First-principles data

formula & space group & method & quadrupole coupling size (Au) [MHz] & highest NQR line (Au) [MHz] \\
\hline
Ca₈Mg₂Au & C2/m & r2SCAN & 318 & 166 \\